## OH-terminated amorphous SiO₂ (4.1 OH nm⁻²), reaction [C2H3O2]* + Ru(cymene)(chd) → [C2H3O2]Ru(cymene)* + chd (Ru(cymene)(chd) = (1,3-cyclohexadiene)(p-cymene)ruthenium) at a full inhibitor layer of acetic acid (bound by AcOH + OH* → C2H3O2* + H2O; 3.4 per nm²), less one molecule per cell,, 1.45 nm² cell
ωB97M-V//r²SCAN+rVV10 results
remark: not checked against measurements; from a constrained structure, not a true saddle; one patch of a glass that a learned potential made; the slab has a lower form; the true top may be higher
transition-state energy relative to the separated reactants: 2.47 eV
activation energy from the adsorbed state: 3.50 eV

## bare W(110) surface, reaction [CH2O]* + Mo(NtBu)2(NMe2)2 → NMe2* + [CH2O]Mo(NtBu)2(NMe2)* (Mo(NtBu)2(NMe2)2 = bis(tert-butylimido)bis(dimethylamido)molybdenum) at a full inhibitor layer of trimethoxy(propyl)silane (bound by Si(nPr)(OMe)3 → SiC5H13O2* + CH2O* + ½ H2; 2.0 per nm²), less one molecule per cell,, 1.48 nm² cell
rev-vdW-DF2//r²SCAN+rVV10 results
remark: not checked against measurements; an unconfirmed saddle; the reference layer relaxed to a lower form
transition-state energy relative to the separated reactants: -0.28 eV
activation energy from the adsorbed state: 1.07 eV

## amorphous InGaZnO4 with 6.9 OH per nm², reaction Ru(tmm)(CO)3 → Ru(tmm)(CO)2* + CO (Ru(tmm)(CO)3 = tricarbonyl(trimethylenemethane)ruthenium) at a full inhibitor layer of butanethiol (bound by BuSH + OH* → C4H9S* + H2O; 5.2 per nm²), 1.16 nm² cell
r²SCAN+rVV10 results
remark: not checked against measurements; from a constrained structure, not a true saddle; one patch of a glass that a learned potential made; the slab has a lower form
transition-state energy relative to the separated reactants: 5.37 eV
activation energy from the adsorbed state: 5.92 eV
ETS(inhibited) − ETS(uninhibited), each at its best site: 4.70 eV

## OH-terminated amorphous HfO₂ (6.7 OH nm⁻²), reaction MoCl5 → MoCl4* + Cl*, 1.19 nm² cell
optB88-vdW//r²SCAN+rVV10 results
remark: r2SCAN+rVV10 missed its lab check on barriers; one patch of a glass that a learned potential made; other bonds change too
transition-state energy relative to the separated reactants: -2.36 eV

## OH-terminated amorphous Al₂O₃ (7.2 OH nm⁻²), reaction AlMe3 → AlMe2* + Me* (AlMe3 = trimethylaluminium) at a full inhibitor layer of bis(dimethylamino)dimethylsilane (bound by SiMe2(NMe2)2 + H* → SiC4H12N* + C2H7N; 1.8 per nm²), 1.11 nm² cell
ωB97M-V//r²SCAN+rVV10 results
remark: not checked against measurements; from a constrained structure, not a true saddle; one patch of a glass that a learned potential made; the slab has a lower form; the true top may be higher
transition-state energy relative to the separated reactants: -0.29 eV
activation energy from the adsorbed state: 1.39 eV
ETS(inhibited) − ETS(uninhibited), each at its best site: 0.99 eV

## amorphous Si₃N₄ with 4.3×10¹⁴ cm⁻² NH₂ and 4.3×10¹⁴ cm⁻² NH, reaction Mo(CO)6 → MoC6O6(NH2)* (in which the surface's Si-N bond parts, with what it took from the surface in brackets) at a full inhibitor layer of butanal (bound by butanal → C4H8O*; 0.9 per nm²), 1.16 nm² cell
optB88-vdW//r²SCAN+rVV10 results
remark: not checked against measurements; from a constrained structure, not a true saddle; its edge-sharing tetrahedra may be unusually reactive; one patch of a glass that a learned potential made; the slab has a lower form
transition-state energy relative to the separated reactants: 0.72 eV
activation energy from the adsorbed state: 1.47 eV
ETS(inhibited) − ETS(uninhibited), each at its best site: -0.18 eV

## bare Cu(111) surface, reaction C2H5O* + H2O → EtOH + OH* at a full inhibitor layer of ethanol (bound by EtOH → C2H5O* + ½ H2; 4.7 per nm²), 1.48 nm² cell
RPBE//r²SCAN+rVV10 results
remark: r2SCAN+rVV10 missed its lab check on layers' densities and losses
transition-state energy relative to the separated reactants: 0.26 eV
ΔE_rxn (separated reactants → adsorbed products): 0.07 eV
energy of the separated products relative to the separated reactants: -0.20 eV
desorption energy of the gaseous by-product: -0.27 eV

## amorphous SiOCN containing 11 atomic percent hydrogen (modeled as Si₄₀O₄₀N₁₈C₁₀H₁₄), reaction Si-C + HF → Si-F + H-C of one molecule with one Si-C bond, at one 1.86 Å bond picked as typical, with the attacked Si bonded to 2 O, 1 N and 1 C, and the leaving C to 2 H and 2 Si at angles of 109°, 110° and 112° to the bond
rev-vdW-DF2 on r²SCAN+rVV10 geometries results
remark: barely checked against measurements; the glass is a bond-switching model; probably about 0.2 eV too low, to judge by coupled cluster on molecules
E(TS) − E(free molecule) − E(empty glass): 1.37 eV
reaction barrier measured from the molecule's most stable state beside the bond: 1.46 eV

## bare Ru(0001) surface, reaction [C2H3O2]* + Ru(PhEt)(Et-chd) → [C2H3O2]Ru(PhEt)* + Et-chd (Ru(PhEt)(Et-chd) = (1-ethyl-1,4-cyclohexadiene)(ethylbenzene)ruthenium) at a full inhibitor layer of acetic acid (bound by AcOH → C2H3O2* + ½ H2; 7.6 per nm²), 1.57 nm² cell
r²SCAN+rVV10 results
remark: not checked against measurements; a higher saddle may lie on the way; from a constrained structure, not a true saddle
transition-state energy relative to the separated reactants: 2.91 eV
activation energy from the adsorbed state: 3.45 eV

## bare Co(0001) surface, reaction Hf(NMe2)4 → Hf(NMe2)3* + NMe2* (Hf(NMe2)4 = tetrakis(dimethylamido)hafnium) at a full inhibitor layer of butanethiol (bound by BuSH → C4H9S* + ½ H2; 6.1 per nm²), 1.47 nm² cell
r²SCAN+rVV10 results
remark: not checked against measurements; a structure isn't fully relaxed; a surface atom is drawn up, over an unknown barrier; an inhibitor lifts off the surface, over an unknown barrier; from a constrained structure, not a true saddle; includes a rearrangement of the surface; the inhibitors move aside, over an unknown barrier
transition-state energy relative to the separated reactants: 3.90 eV
activation energy from the adsorbed state: 4.42 eV

## OH-terminated amorphous Ta₂O₅ (4.7 OH nm⁻²), reaction O-[C4H12NSi]* + Ru(EtCp)2 → O-Ru(EtCp)* + [C4H12NSi]EtCp (Ru(EtCp)2 = bis(ethylcyclopentadienyl)ruthenium) at a full inhibitor layer of bis(dimethylamino)dimethylsilane (bound by SiMe2(NMe2)2 + H* → SiC4H12N* + C2H7N; 3.1 per nm²), less one molecule per cell,, 1.27 nm² cell
rev-vdW-DF2//r²SCAN+rVV10 results
remark: not checked against measurements; from a constrained structure, not a true saddle; one patch of a glass that a learned potential made; the slab has a lower form
transition-state energy relative to the separated reactants: 4.23 eV
activation energy from the adsorbed state: 4.90 eV

## wurtzite CoO(0001) with 5.7 bridging OH per nm² (a model of native cobalt oxide), reaction O-H* + HfCp(OMe)3 → O-Hf(C5H5)(OMe)2* + MeOH (HfCp(OMe)3 = (cyclopentadienyl)trimethoxohafnium), 1.40 nm² cell
optB88-vdW//r²SCAN+rVV10 results
remark: r2SCAN+rVV10 missed its lab check on barriers; this method nearly closes the oxide's gap
transition-state energy relative to the separated reactants: -1.69 eV

## boron-doped amorphous silica (4 B per 15 Si, Si₃₀B₈O₇₂ supercell), reaction B-O + HF → B-F + H-O of one molecule with one B-O bond, at one 1.36 Å bond picked as typical, with the attacked B bonded to 3 O, and the leaving O to 1 B and 1 Si at an angle of 145° to the bond
r²SCAN on r²SCAN+rVV10 geometries results
remark: barely checked against measurements; the glass is a bond-switching model; probably about 0.2 eV too low, to judge by coupled cluster on molecules; the attacked bond doesn't fully break
E(TS) − E(free molecule) − E(empty glass): 0.75 eV
reaction barrier measured from the molecule's most stable state beside the bond: 1.09 eV

## bare TiN(100) surface, reaction RuO4 → RuO3* + O* at a full inhibitor layer of pyrrole (bound by pyrrole → C4H4N* + ½ H2; 3.9 per nm²), less one molecule per cell,, 1.78 nm² cell
r²SCAN+rVV10 results
remark: not checked against measurements; an unconfirmed saddle; the inhibitors move aside, over an unknown barrier
transition-state energy relative to the separated reactants: -5.55 eV
ETS(inhibited) − ETS(uninhibited), each at its best site: 1.44 eV

## bare Mo(110) surface, reaction MoCl5 → MoCl4* + Cl* at a full inhibitor layer of benzenethiol (bound by PhSH → C6H5* + S* + ½ H2; 2.0 per nm²), less one molecule per cell,, 1.54 nm² cell
r²SCAN+rVV10 results
remark: not checked against measurements; from a constrained structure, not a true saddle
transition-state energy relative to the separated reactants: -6.88 eV

## hydroxylated monoclinic ZrO₂(1̄11) with 4.5 bridging OH nm⁻², reaction O-H* + MoO2Cl2 → O-MoO2Cl* + HCl at a full inhibitor layer of trimethoxy(propyl)silane (bound by Si(nPr)(OMe)3 + H* → SiC5H13O2* + CH4O; 2.3 per nm²), less one molecule per cell,, 1.33 nm² cell
r²SCAN+rVV10 results
remark: not checked against measurements; an unconfirmed saddle
transition-state energy relative to the separated reactants: -2.00 eV
activation energy from the adsorbed state: 0.51 eV
ETS(inhibited) − ETS(uninhibited), each at its best site: 0.17 eV